Simulation summary

Q: What does DFT-r2SCAN give for orthorhombic La3Cu9Zn2 in Immm, no. 71?
A: The crystal density is 7.72 g/cc, the signed distance to the hull of all other phases (positive above) is 33 meV atom⁻¹, the E_coh per atom is 3.73 eV per atom and the electronic DOS g(EF) is 0.45 per eV per atom.

Q: What does DFT-r2SCAN give for monoclinic SrLa3LuSi3O13 in P2_1, no. 4?
A: The heat of formation is -3.55 eV per atom.